Computed values

## LaVN3 (space group #1), temperature: 300, grain: 20, mass of: V, mass: 180.9
Boltzmann equation in r2SCAN, with V's mass set to 180.9 results
mean phonon thermal conductivity κ_ph for 20 nm grains at room temperature from the Boltzmann transport equation with r2SCAN force constants and an altered mass for one atomic species: 3.14 W m⁻¹ K⁻¹

## Zr2Ta2C3 (space group #12), spin-orbit: if heavy
Eliashberg theory (on r2SCAN's linear response, with PBEsol's spin-orbit correction) results
r2SCAN superconducting coherence length in the clean limit, including any spin-orbit correction: 553 nm
λ_ep⟨(ħω)²⟩ in r²SCAN, including any correction for spin–orbit coupling: 852 meV²

## scandium orthoaluminate (ScAlO3) (space group #185)
r²SCAN results
heat of formation: -3.57 eV per atom

## WRe3 (space group P-6m2)
r²SCAN results
V/N: 15.1 Å³ per atom